Calculated properties

Calculations on LiPd₄Bi (C2/m, no. 12) with r²SCAN yield a crystallographic density D_x of 10.96 g/cc, an energy above the convex hull of competing phases of 30 meV/atom, a cohesive energy of the solid of 3.70 eV per atom and an electronic density of states at the Fermi level N(E_F) of 0.36 per eV per atom. With r²SCAN, we obtain for Dy₃MgIn (Cmcm, no. 63) a crystallographic density D_x of 7.51 g/cc, an energy above the convex hull of competing phases of 14 meV/atom and an electronic density of states at the Fermi level N(E_F) of 0.69 per eV per atom.